Computed values

Ag2F(01-11)/ZnSe2(110) interface | r²SCAN+rVV10 with HSE06 band edges (remark: this method failed a lab check: a barrier's change between two metals on one substrate) | E_c − E_F at the interface: 1.02 eV | E_F − E_v at the interface: 0.64 eV
Al0.9B0.1O0.6N0.6/GaN insulator-semiconductor interface | r²SCAN with hybrid band edges (remark: a learned potential made the glass; this method failed a lab check: barrier for electrons) | CBO (Al0.9B0.1O0.6N0.6 − GaN): 1.787 eV
Zr3In contact on InGaP2(001) | r²SCAN with HSE06 band edges (remark: this method failed its lab check) | E_c − E_F at the interface: 0.65 eV | E_F − E_v at the interface: 1.09 eV
amorphous Ba0.8Ta0.2O1.3 on GaN | r²SCAN with hybrid band edges (remark: a learned potential made the glass; this method failed a lab check: barrier for electrons) | CBO (Ba0.8Ta0.2O1.3 − GaN): 1.407 eV
Ni3Sn4(001)/Cu2O(110) interface | r²SCAN+rVV10 with HSE06 band edges (remark: this method failed a lab check: a barrier's change between two metals on one substrate) | E_c − E_F at the interface: 0.93 eV | E_F − E_v at the interface: 1.03 eV
I4/mmm SrGa4(112) on F-43m InAs(100) | r²SCAN+rVV10 with HSE06 band edges (remark: this method failed a lab check: a barrier's change between two metals on one substrate) | E_c − E_F at the interface: -0.32 eV | E_F − E_v at the interface: 0.61 eV
ErPt2 contact on AlGaAs2(110) | r²SCAN with HSE06 band edges (remark: this method failed its lab check; 4f levels left out) | E_c − E_F at the interface: 0.85 eV | E_F − E_v at the interface: 0.88 eV
Y5Si3 contact on ZnO(000-1) | r²SCAN with HSE06 band edges (remark: this method failed its lab check) | E_c − E_F at the interface: -0.35 eV | E_F − E_v at the interface: 2.85 eV
Pd(001) on HfO2(110) (polar orthorhombic hafnia structure) | r²SCAN+rVV10 with HSE06 band edges | E_c − E_F at the interface: 3.49 eV
Co(0001) on ZrSiO4(100) (zircon structure) | r²SCAN+rVV10 with HSE06 band edges | E_c − E_F at the interface: 2.04 eV
Pd(111)/CaAgP(10-10) interface | r²SCAN+rVV10 with HSE06 band edges (remark: this method failed a lab check: a barrier's change between two metals on one substrate) | E_c − E_F at the interface: 0.01 eV | E_F − E_v at the interface: 0.13 eV
TiN(001) film on In0.5Ga0.5As(001) substrate, Sb on the As site at the interface, 1.44×10¹⁴ cm⁻² | r2SCAN (remark: the Fermi level reaches a band edge; an idealized interface; this method failed its lab check on Si and Ge) | n-type Schottky barrier Φ_Bn: -0.24 eV | p-type Schottky barrier height: 0.53 eV
Pb contact on GaN(000-1) | r²SCAN with HSE06 band edges (remark: this method failed its lab check) | E_c − E_F at the interface: 1.56 eV | E_F − E_v at the interface: 1.60 eV [expt.: Pb on GaN: Schottky barrier for electrons = 0.73 eV ((0001) face, laterally homogeneous, extrapolated to n=1, I/V)]
CoSi2 contact on Si(110), with Sb segregated at the interface | r²SCAN with HSE06 band edges (remark: this method failed its lab check) | E_c − E_F at the interface: 0.32 eV | E_F − E_v at the interface: 0.79 eV
TiSi2 on CdS(0001) | r²SCAN with HSE06 band edges (remark: this method failed a lab check: a barrier's change between two contacts on one III–V crystal; this method failed a lab check: a barrier's change between two nitrides or other such compounds on Si or Ge) | E_c − E_F at the interface: -0.34 eV | E_F − E_v at the interface: 2.50 eV
ML MoS2/Mo(111) | r²SCAN+rVV10 with HSE06 band edges (remark: this method failed a lab check: a barrier's change between two contacts, against spectra) | E_c − E_F at the interface: 0.762 eV | E_F − E_v at the interface: 1.316 eV
Y4C5(010)/BaMoO4(101) interface | r²SCAN+rVV10 with HSE06 band edges (remark: this method failed a lab check: a barrier's change between two metals on one substrate) | E_c − E_F at the interface: 0.35 eV | E_F − E_v at the interface: 5.17 eV
MoNi4 contact on Si(111) | r²SCAN with HSE06 band edges (remark: this method failed its lab check) | E_c − E_F at the interface: 0.55 eV | E_F − E_v at the interface: 0.57 eV
Cu(001) deposited on ThO2(111) | r²SCAN+rVV10 with HSE06 band edges | E_c − E_F at the interface: 2.44 eV
LaTe(100)/cubic GeTe(100) interface | r²SCAN+rVV10 with HSE06 band edges (remark: this method failed a lab check: a barrier's change between two metals on one substrate) | E_c − E_F at the interface: -0.02 eV | E_F − E_v at the interface: 0.30 eV
Cd(0001)/HfS2(0001) interface | r²SCAN+rVV10 with HSE06 band edges (remark: this method failed a lab check: a barrier's change between two metals on one substrate) | E_c − E_F at the interface: 0.24 eV | E_F − E_v at the interface: 1.60 eV
Ag(110)/Ba3P4(010) interface | r²SCAN+rVV10 with HSE06 band edges (remark: this method failed a lab check: a barrier's change between two metals on one substrate) | E_c − E_F at the interface: 0.36 eV | E_F − E_v at the interface: 0.71 eV
Ni(111) deposited on Bi2O3(−101) | r²SCAN+rVV10 with HSE06 band edges | E_c − E_F at the interface: 1.46 eV
In(101) deposited on Ta2O5(111) | r²SCAN+rVV10 with HSE06 band edges | E_c − E_F at the interface: 0.74 eV
PtAl2 on ZnO(0001) | r²SCAN with HSE06 band edges (remark: this method failed its lab check) | E_c − E_F at the interface: -1.27 eV | E_F − E_v at the interface: 3.77 eV
Pd(111) on ZrO2(001) (tetragonal zirconia structure) | r²SCAN+rVV10 with HSE06 band edges | E_c − E_F at the interface: 1.79 eV
Pt2Si(100)/RbCaF3(100) interface | r²SCAN+rVV10 with HSE06 band edges (remark: this method failed a lab check: a barrier's change between two metals on one substrate) | E_c − E_F at the interface: 4.26 eV | E_F − E_v at the interface: 4.46 eV
Ho contact on GaN(000-1) | r²SCAN with HSE06 band edges (remark: this method failed its lab check; 4f levels left out) | E_c − E_F at the interface: 0.16 eV | E_F − E_v at the interface: 2.99 eV
monolayer SnS2 on CuZn(110) | r²SCAN+rVV10 with HSE06 band edges (remark: the sheet didn't stay whole; this method failed a lab check: a barrier's change between two contacts, against spectra) | E_c − E_F at the interface: 0.816 eV | E_F − E_v at the interface: 1.647 eV
Cu contact on H-terminated diamond(100) | r²SCAN with HSE06 band edges (remark: this method failed its lab check) | E_c − E_F at the interface: 4.73 eV | E_F − E_v at the interface: 0.57 eV
WB2 contact on InAlP2(001) | r²SCAN with HSE06 band edges (remark: this method failed its lab check) | E_c − E_F at the interface: 1.01 eV | E_F − E_v at the interface: 1.23 eV
NiAs contact on O-terminated diamond(111) | r²SCAN with HSE06 band edges (remark: this method failed its lab check) | E_c − E_F at the interface: 3.59 eV | E_F − E_v at the interface: 1.70 eV